Compound & Functional & Remark & Result \\
\hline
W(C$_6$H$_6$)$_2$ on Si-terminated tetragonal WSi$_2$(112) & rev-vdW-DF2 & - & maximum W-C bond length within the adsorbate 2.37 Å; longest C-C bond length in the adsorbate 1.43 Å \\
dissociative electron ionisation of an isolated SO$_2$F$_2$ molecule giving neutral SOF$_2$, O⁺ and 2 outgoing electrons & CCSD(T)//ωB97X-D3(BJ) & not checked against measurements & thermodynamic energy threshold E$_{thr}$ at 0 K 17.67 eV \\